Bi3SbTe6 (R-3m), point defect Mn_i, ordered alloy; DD-RSH-CAM (remark: this charge state isn't settled); shortest Mn–Te bond length, q = +2 2.91 Å